Simulation summary

## IrTe7Cl7 (P-1)
r²SCAN+rVV10 results
average net Bader charge per Ir atom: -0.39 e
average net Bader charge per Te atom: 0.60 e
average net Bader charge per Cl atom: -0.54 e

## LaIn (P4/mmm)
r2SCAN results
average net Bader charge per La atom: 1.15 e
average net Bader charge per In atom: -1.15 e

## monoclinic Rb2Pb2PaS6 (No. 12)
r²SCAN+rVV10 results
average net Bader charge per Rb atom: 0.83 e
average net Bader charge per Pb atom: 1.11 e
average net Bader charge per Pa atom: 2.34 e
average net Bader charge per S atom: -1.04 e

## tetragonal AgSiBO4 (No. 82)
r2SCAN results
average net Bader charge per Ag atom: 0.71 e
average net Bader charge per Si atom: 3.34 e
average net Bader charge per B atom: 2.46 e
average net Bader charge per O atom: -1.63 e

## tetragonal ZrNb2Al4 (No. 139)
r2SCAN results
average net Bader charge per Zr atom: 1.34 e
average net Bader charge per Nb atom: 0.06 e
average net Bader charge per Al atom: -0.36 e

## γ-Na2MoO4
r2SCAN results
average net Bader charge per Na atom: 0.90 e
average net Bader charge per Mo atom: 2.67 e
average net Bader charge per O atom: -1.12 e

## rhombohedral TlPt2S3 (No. 166)
r²SCAN+rVV10 results
average net Bader charge per Tl atom: 0.62 e
average net Bader charge per Pt atom: 0.27 e
average net Bader charge per S atom: -0.39 e

## tetragonal Hf2NbZn (No. 123)
r2SCAN results
average net Bader charge per Hf atom: 0.82 e
average net Bader charge per Nb atom: -0.61 e
average net Bader charge per Zn atom: -1.03 e